First-principles data

- xenotime-type ScPO4, ε_biax = +0.5% in the (001) plane: rSCAN (remark: doubtful) harmonic average of the effective mass of holes over crystal directions 2.522 m_0
- monoclinic Co2GeS2Se (P21), ε_biax = -1.2% in the (010) plane: PET-OMat-S (machine-learned potential) ΔE vs. the undeformed cell 4.407 meV/atom, ⟨σ_∥⟩ (tension positive) -4.105 GPa
- orthorhombic AgCdVO4 (Pnma): LAK m_e* 0.94 m_0
- rhombohedral NbSTe (R3m): r2SCAN mean density of states in a window of roughly ±0.2 eV centred on E_F 0.927 states/eV per atom, mean Fermi velocity ⟨v_F⟩ 2.268 10⁵ m/s